MS2 run on CuAgHgSnSe4 (I-4) (remark: doubtful: it includes the strain energy of another functional's geometry) finished: ΔH_mix relative to Cu2HgSnSe4 (I-42m) and Ag2HgSnSe4 (I-42m) = -1.700 meV per atom